First-principles data

With RPBE//rev-vdW-DF2, we obtain for CHCHCHC(ads) → CCHCHC(ads) + H(ads) on RuAl(110) with mixed Al/Ru termination an activation barrier relative to the adsorbed reactant of 0.28 eV.
With optB88-vdW//rev-vdW-DF2, we obtain for the dissociative step O2* → 2 O* on the Ir(111) slab precovered to 1.9 hfac nm⁻² (1.61 nm² cell, hfac: hexafluoroacetylacetonate) (remark: the same calculation in rev-vdW-DF2 missed its lab check on clean surfaces' barriers) an activation barrier relative to the adsorbed reactant of 0.04 eV and a reverse activation energy relative to the separately adsorbed products of 2.34 eV.
Calculations on the reaction Ni(CH2CHCH2)(Cp)* → Ni(CH2CHCH2)* + (Cp)* on Ni-terminated δ-Ni2Si(100) (axes b < a < c) precovered with 4.8 I per nm² (1.05 nm² surface supercell) with RPBE//rev-vdW-DF2 (remark: the layer rearranges into a higher form than its reference, and a lower one may exist; the reactant is unbound in this method, so this means little) yield an activation barrier relative to the adsorbed reactant of 2.16 eV.
Calculations on the reaction HfCp(NH)Cl3* → HfCp(NH)Cl2* + Cl* on Hf/N-terminated HfN(100) with r2SCAN+rVV10//rev-vdW-DF2 (remark: the same calculation in rev-vdW-DF2 missed its lab check; the saddle has no imaginary mode on a rigid slab) yield an activation barrier relative to the adsorbed reactant of 0.62 eV.
With RPBE//rev-vdW-DF2, we obtain for the reaction MoH2(Cp)* → MoH2* + (Cp)* on Mo/Si-terminated tetragonal MoSi2(110) an activation barrier relative to the adsorbed reactant of 2.02 eV.
With rev-vdW-DF2, we obtain for the reaction Rh(EtCp)(CO)2* → Rh(cyclo[C(CHCH3)CHCHCHCH])(CO)2* + H* on Rh(111) precovered with 5.7 NH per nm² (1.57 nm² surface supercell) (remark: this method missed its lab check on clean surfaces' barriers) an activation barrier relative to the adsorbed reactant of 0.78 eV, an E_TS − E(gas-phase reactant) of -1.69 eV and a change in transition-state energy from the clean surface, with both energies relative to the gas of 1.16 eV.
With optB88-vdW//rev-vdW-DF2, we obtain for the reaction NH3* → NH2* + H* on Ru(0001) precovered with 6.9 Cl per nm² (1.02 nm² cell) (remark: the same calculation in rev-vdW-DF2 missed its lab check on clean surfaces' barriers) an activation barrier relative to the adsorbed reactant of 1.84 eV, a reverse activation energy relative to the separately adsorbed products of 1.05 eV, an E_TS − E(gas-phase reactant) of 0.65 eV and a change in transition-state energy from the clean surface, with both energies relative to the gas of 0.55 eV.
With RPBE//rev-vdW-DF2, we obtain for the elementary step AlH(CH3)2Cl* → AlH(CH3)Cl* + CH3* over Al/Cu-terminated CuAl2(101) (θ phase) (remark: a bond is so stretched that an adsorbate may be little more than its pieces; the barrier may be far too high, as the path may not begin at the reactant's lowest pose) an activation barrier relative to the adsorbed reactant of 0.88 eV.
Calculations on the CH3NH2* → CH2NH2* + H* step on the (001) face of Al/Cu-terminated η2-CuAl, indexed with b < c < a with rev-vdW-DF2 (remark: this method missed its lab check) yield an activation barrier relative to the adsorbed reactant of 1.49 eV and an E_TS − E(gas-phase reactant) of 0.14 eV.
With optB88-vdW//rev-vdW-DF2, we obtain for the reaction Ni(tmeda)Cl2* → Ni(tmeda)Cl* + Cl* on Al/Ni-terminated NiAl(110) precovered with 3.0 CH3CH(CH2)CH3 per nm² (1.64 nm² cell, tmeda: tetramethylethylenediamine) (remark: the same calculation in rev-vdW-DF2 missed its lab check on clean surfaces' barriers; the barrier may be far too high, as the path may not begin at the reactant's lowest pose) an activation barrier relative to the adsorbed reactant of 0.58 eV and a change in transition-state energy from the clean surface, with both energies relative to the gas of 0.49 eV.
Calculations on CH3OH* dissociation to CH3O* + H* on CH2CHCHCH2/Mo(110) with 1.8 CH2CHCHCH2 species/nm² (1.12 nm² surface supercell) with rev-vdW-DF2 (remark: this method missed its lab check on clean surfaces' barriers; the layer has a lower arrangement that the search missed) yield an activation barrier relative to the adsorbed reactant of 0.08 eV, a reverse activation energy relative to the separately adsorbed products of 1.75 eV and a change in transition-state energy from the clean surface, with both energies relative to the gas of -0.05 eV.
With optB88-vdW//rev-vdW-DF2, we obtain for the reaction Sc(acac)3* → Sc(acac)2* + acac* on Al/Sc-terminated Al3Sc(111) precovered with 6.9 H per nm² (2.03 nm² cell, acac: acetylacetonate) (remark: the same calculation in rev-vdW-DF2 missed its lab check on clean surfaces' barriers; the search may have missed a lower arrangement of the layer; DFT didn't follow the whole path) an activation barrier relative to the adsorbed reactant of 1.19 eV, an E_TS − E(gas-phase reactant) of -1.34 eV and a change in transition-state energy from the clean surface, with both energies relative to the gas of 1.23 eV.
Calculations on the reaction Ti(CH3)Cl3* → TiCl3* + CH3* on Al-terminated γ-TiAl(110) precovered with 6.6 C2H5 per nm² (1.37 nm² surface supercell) with r2SCAN+rVV10//rev-vdW-DF2 (remark: the same calculation in rev-vdW-DF2 missed its lab check on clean surfaces' barriers; the surface itself rearranges; an adsorbed state may be short-lived; the barrier may be far too high, as the path may not begin at the reactant's lowest pose; the energy of spin polarization is rev-vdW-DF2's; the layer rearranges into a higher form than its reference, and a lower one may exist; may include a further rebuilding of the surface; the slab's lower magnetic state isn't used) yield an activation barrier relative to the adsorbed reactant of 2.91 eV.
With RPBE//rev-vdW-DF2, we obtain for CCHCHCO* dissociation into CHCHC* and CO* on Pt(111) an activation barrier relative to the adsorbed reactant of 1.04 eV.
Calculations on the decomposition of Ni(CH2CHCH2)2* to Ni(CH2CHCH2)(CH2CCH2)* + H* over silicon-terminated NiSi2(111) with preadsorbed chlorine (7.8 atoms/nm²) (1.15 nm² surface supercell) with RPBE//rev-vdW-DF2 (remark: it may split as it lands; the surface itself rearranges; the layer rearranges into a higher form than its reference, and a lower one may exist) yield an activation barrier relative to the adsorbed reactant of 3.91 eV.
With optB88-vdW//rev-vdW-DF2, we obtain for the dissociation Si3H8* → SiH3SiHSiH3* + H* on the mixed Ru/Si-terminated RuSi(110) surface (CsCl structure) precovered with 2.1 tmm per nm² (0.97 nm² cell, tmm: trimethylenemethane) (remark: the same calculation in rev-vdW-DF2 missed its lab check on clean surfaces' barriers; an adsorbate has partly split; it may split as it lands; the barrier may be far too high, as the path may not begin at the reactant's lowest pose) an activation barrier relative to the adsorbed reactant of 1.17 eV.
Calculations on the reaction CH3Br* → CH3* + Br* on W(110) with optB88-vdW//rev-vdW-DF2 (remark: the same calculation in rev-vdW-DF2 missed its lab check) yield an activation barrier relative to the adsorbed reactant of 0.29 eV and an E_TS − E(gas-phase reactant) of -0.55 eV.
Calculations on the surface reaction Ti(cyclo[CCHCHCHCH])(ads) → Ti(ads) + cyclo[CCHCHCHCH](ads) on Ti5Si3(0001) (Si/Ti termination) with r2SCAN+rVV10//rev-vdW-DF2 (remark: the same calculation in rev-vdW-DF2 missed its lab check; run without spin, with rev-vdW-DF2's change with spin added; the program warned about an electronic state; the saddle has no imaginary mode on a rigid slab) yield an activation barrier relative to the adsorbed reactant of 0.90 eV.
Calculations on the reaction Co(iPr-amd)2* → Co(iPr-amd)* + iPr-amd* on Co/Si-terminated CoSi(100) precovered with 14.1 Si per nm² (1.56 nm² cell, iPr-amd: N,N'-diisopropylacetamidinate) with r2SCAN+rVV10//rev-vdW-DF2 (remark: the same calculation in rev-vdW-DF2 missed its lab check on clean surfaces' barriers; the barrier may be far too high, as the path may not begin at the reactant's lowest pose; the energy of spin polarization is rev-vdW-DF2's; the path may rise further; only an estimate, as no saddle converged; the slab's lower magnetic state isn't used; may be off by tenths of an eV, from the treatment of spin; may be bound too weakly, as this method favours another spin) yield an activation barrier relative to the adsorbed reactant of 0.76 eV.
With optB88-vdW//rev-vdW-DF2, we obtain for the reaction Ti(N(CH3)2)2Cl2* → Ti(N(CH3)2)Cl2* + N(CH3)2* on Al-terminated Al3Ti(110) precovered with 2.9 N(CH3)2 per nm² (1.4 nm² surface supercell) (remark: the same calculation in rev-vdW-DF2 missed its lab check on clean surfaces' barriers; the layer rearranges into a higher form than its reference, and a lower one may exist) an activation barrier relative to the adsorbed reactant of 1.04 eV, an E_TS − E(gas-phase reactant) of 0.21 eV and a change in transition-state energy from the clean surface, with both energies relative to the gas of 1.78 eV.
With r2SCAN+rVV10//rev-vdW-DF2, we obtain for the reaction Ti(CH3CH(CH3)O)4* → Ti(CH3CH(CH3)O)3* + CH3CH(CH3)O* on Si-terminated C54-TiSi2(111) precovered with 7.7 CH3 per nm² (1.82 nm² surface supercell) (remark: the same calculation in rev-vdW-DF2 missed its lab check on clean surfaces' barriers; the surface itself rearranges; an adsorbed state may be short-lived; the layer rearranges into a higher form than its reference, and a lower one may exist; a lower path, on which other bonds change too, may exist) an activation barrier relative to the adsorbed reactant of 2.84 eV.
With rev-vdW-DF2, we obtain for the reaction CoH(PF3)4* → Co(PF3)4* + H* on Si-terminated CoSi2(111) precovered with 4.7 I per nm² (1.49 nm² cell) (remark: this method missed its lab check on clean surfaces' barriers) an activation barrier relative to the adsorbed reactant of 0.76 eV, an E_TS − E(gas-phase reactant) of 0.28 eV and a change in transition-state energy from the clean surface, with both energies relative to the gas of -0.05 eV.
Calculations on the reaction Al(Me-amd)I* → AlI* + Me-amd* on Al-terminated Ni2Al3(10-11) (Me-amd: N,N'-dimethylacetamidinate) with optB88-vdW//rev-vdW-DF2 (remark: the same calculation in rev-vdW-DF2 missed its lab check) yield an activation barrier relative to the adsorbed reactant of 0.78 eV.
Calculations on the dissociation of CH2CH* into CH2C* and H* on the Si-terminated HfSi(210) surface (lattice parameters b < c < a) with r2SCAN+rVV10//rev-vdW-DF2 (remark: the same calculation in rev-vdW-DF2 missed its lab check) yield an activation barrier relative to the adsorbed reactant of 0.93 eV.